Formula	Symmetry	System	Functional	Remark	Result
Ga₅NiU	P4/mmm, No. 123	-	GGA-PBEsol	not the ground state	electronic density of states near the Fermi level (within about 0.2 eV) 0.982 states/eV per atom
In₆Sr₂Si	P-3m1, No. 164	-	r2SCAN+rVV10+SOC	-	electronic density of states near the Fermi level (within about 0.2 eV) 0.405 states/eV per atom
rutile VO₂	-	uniaxial strain ∥ [110]: +2.4%	OFR2	-	electronic density of states near the Fermi level (within about 0.2 eV) 0.488 states/eV per atom; DOS spin polarization near EF 99.78 %; highest spin magnetic moment among all atomic sites 1.111 Bohr magnetons
Pt2Pd2Ni5	C2/m	-	GGA-PBEsol	-	electronic density of states near the Fermi level (within about 0.2 eV) 1.597 states/eV per atom; DOS spin polarization near EF -64.23 %; highest spin magnetic moment among all atomic sites 0.770 Bohr magnetons
PbVGe	P3₁12, No. 151	-	r2SCAN meta-GGA	-	electronic density of states near the Fermi level (within about 0.2 eV) 0.412 states/eV per atom; DOS spin polarization near EF -14.32 %; highest spin magnetic moment among all atomic sites 1.111 Bohr magnetons
AuSnBi	F-43m	-	rVV10	-	electronic density of states near the Fermi level (within about 0.2 eV) 0.442 states/eV per atom; Fermi-surface average of vF 7.217 10⁵ m/s; G_Hill 9.83 GPa; Hill Young's modulus EH 27.98 GPa; energy per atom referenced to the I4mm structure -43.60 meV per atom; Hill-averaged Poisson ratio 0.422
PbRhSrBa	R3m, No. 160	keeping the BaSrRhGe lattice	DFT-LDA	-	electronic density of states near the Fermi level (within about 0.2 eV) 0.817 states/eV per atom; Fermi-surface average of vF 2.639 10⁵ m/s
Mo2GaC	R3m	-	r2SCAN meta-GGA	-	electronic density of states near the Fermi level (within about 0.2 eV) 0.483 states/eV per atom; Fermi-surface average of vF 4.815 10⁵ m/s